Calculated properties

PBEsol gives Cu₃NbS₂Te₂ (Cmm2) an energy of formation of -0.44 eV per atom.
HSE06 predicts that Ti₅CN₄ (P-6m2) (remark: doubtful: it includes the strain energy of another functional's geometry) has an energy of formation of -1.25 eV per atom.
r2SCAN+SOC gives WCu4 (I4/mmm) an energy of formation of 0.17 eV per atom.
SCAN+rVV10 gives TiPdIn (P63/mmc) an energy of formation of -0.56 eV per atom.